Q: What does DFT-r2SCAN give for Nb3N4 in Pnnm?
A: The volume is 11.6 Å³/atom.

Task: estimate the DFT-HSE06 result for BeMn3O4 in I-42m.
Answer: volume 11.1 Å³/atom

Task: estimate the DFT-r2SCAN result for La3Pd7Ge4 in C2/m.
Answer: volume 19.2 Å³/atom

Task: estimate the DFT-r2SCAN result for PrCoSnH2 in P63/mmc.
Answer: volume 14.4 Å³/atom